Computed values

RuIrCu (#129) / rSCAN / calculated Eg 0.00 eV
Mg2PtAg (#123) / HSE06 / minimum optical phonon frequency ω_min at the Γ point (imaginary modes negative) 83.26 cm-1
Zr4VWN6 (#12) / r²SCAN (remark: not the ground state; doubtful: the cell and its end members may not have kept one structure) / mixing enthalpy with respect to Immm Zr2VN3 and Immm Zr2WN3 -21.75 meV atom⁻¹
HfO2 (hafnium oxide) (#137), under 5 GPa pressure / N12-SX / calculated minimum direct band gap 6.726 eV; vs expt.: HfO2 (phase not stated) at ambient pressure: smallest direct gap 5.9 eV
Ti2TaNbRu4 (#123) / HSEsol+SOC / mean atomic volume 14.6 A^3/atom
Ba2AgAu4As3 (#115) / HSE06 / ΔHf -0.56 eV atom⁻¹
BaCrNiAs2 (I-4m2), +2.4% biaxial strain in the (100) plane / PBEsol / D(E) averaged from about 0.2 eV below to about 0.2 eV above EF 0.522 states/eV per atom / spin polarization near EF 57.97 % / largest atomic spin magnetic moment 2.123 Bohr magnetons / energy difference ΔE with respect to the unstrained lattice 9.502 meV atom⁻¹ / average in-plane stress (σxx + σyy)/2 (tensile > 0) 3.099 GPa
HfZrV2Sn2 (#63) / vdW-DF3-opt2 (remark: doubtful: it includes the strain energy of another functional's geometry) / ΔHf -0.24 eV atom⁻¹
Y3In2Al (#123) / r2SCAN+SOC / ΔHf -0.57 eV atom⁻¹
CuInSnS4 (#82) / PET-OMAD-S+D3(BJ) (machine-learned potential) / mean atomic volume 21.7 A^3/atom
VTa3Nb2C6 (#156) / HSE06 / D(E) averaged from about 0.4 eV below to about 0.4 eV above EF 0.294 states/eV per atom
Sr3ZnCuO5 (#44) / r²SCAN / D_calc 5.519 g cm⁻³ / mean nearest-neighbour (NN) spacing 2.138 angstrom / unit-cell edge length a 3.465 angstrom / unit-cell edge length b 3.958 angstrom / lattice parameter c 20.70 angstrom / Cu–neighbour distance averaged over the 4 closest atoms 1.961 angstrom
ScGe2GaSe5 (P3m1) / HSE06 (remark: doubtful: it includes the strain energy of another functional's geometry) / ΔHf -0.72 eV atom⁻¹
YGaN2 (#160) / rev-vdW-DF2 (remark: doubtful) / hole effective mass (harmonic mean over directions) 1.812 m_e
MgTiRhIn (F-43m), on the lattice of MgTiRhAl / r²SCAN / minimum optical phonon frequency ω_min at the Γ point (imaginary modes negative) 196.2 cm-1
TaTiCN (#31) / MACE-MPA-0 (machine-learned potential) / B0 289 GPa
HfZr3Au4Al4 (#44) / MACE-MPA-0 (machine-learned potential) (remark: doubtful: the cell and its end members may not have kept one structure) / mixing enthalpy with respect to P-6m2 ZrAuAl and P-6m2 HfAuAl -1.890 meV atom⁻¹
Cs2RbPF6 (#225), lattice fixed to that of Cs2RbAsF6 / r²SCAN / mean nearest-neighbour (NN) spacing 2.340 angstrom / average distance from the P site to its 6 nearest neighbors 1.996 angstrom
Cu3PtCd8 (#221) / HSE06 / mean atomic volume 21.1 A^3/atom
V3Au5 (Amm2) / r2SCAN+D3(BJ) / D(E) averaged from about 0.2 eV below to about 0.2 eV above EF 0.783 states/eV per atom / spin polarization near EF 32.65 % / largest atomic spin magnetic moment 2.228 Bohr magnetons
SrCu (#63) / HSE06 / minimum optical phonon frequency ω_min at the Γ point (imaginary modes negative) 93.10 cm-1
RbLiSnCl6 (#149), (0001) in-plane biaxial strain of +0.8% / PET-OMat-S+D3(BJ) (machine-learned potential) / minimum optical phonon frequency ω_min at the Γ point (imaginary modes negative) 44.69 cm-1
Mg3Rh4Al (#123) / r²SCAN / D(E) averaged from about 0.2 eV below to about 0.2 eV above EF 0.392 states/eV per atom
SrYB2O6 (R-3) / HISS / single-crystal elastic constant C44 37.10 GPa / polycrystalline Poisson's ratio ν (Hill average) 0.330 / longitudinal sound speed in the polycrystalline material 6.144 km s⁻¹ / polycrystalline transverse sound velocity 3.096 km s⁻¹ / elastic Debye temperature θD 437.1 K